Computed values

When Au2Bi on 6H-SiC(0001) is calculated with r2SCAN, the γ_int is 1.12 J/m^2. We ran r2SCAN on NbGa3 on ZnO(000-1) and found that its γ_int is -0.38 J/m^2. When HfAl3 on InGaP2(110) is calculated with r2SCAN, the γ_int is 1.04 J/m^2. We ran r2SCAN on the HfPt3/Ge(110) interface and found that its γ_int is 0.97 J/m^2.